Simulation summary

MoOCl4 adsorbed on Mo(110), with half a layer of O in threefold hollows (2×1), coverage 0.89 per nm², intact; rev-vdW-DF2 (remark: partly dissociated, with a bond stretched by over 18%; at best metastable, as a reacted form is lower in r2SCAN+rVV10); shortest bond from adsorbate O to surface Mo 2.06 Å